First-principles data

[r2SCAN+rVV10] SnTeI6 in C2/m, No. 12: ε_2^inter(3 eV) = 12, ε_2^inter(5 eV) = 4.9
[r2SCAN+rVV10] C2H4N5NaO6 in C2/c, No. 15: electron DOS mass m_de = 12 m_0, N_C (300 K) = 9.9e+20 cm⁻³, energy distance from the lowest conduction band to the next = 0.00 eV, hole effective mass = 16 m_0, valence-band density-of-states effective mass = 11 m_0, VB effective density of states at 300 K = 9.7e+20 cm⁻³